orthorhombic titanium nickel arsenide (TiNiAs) (space group Pnma, orthorhombic), compare: elements by DFT-LDA -> calculated Kohn–Sham gap in the local-density approximation (LDA) 0.00 eV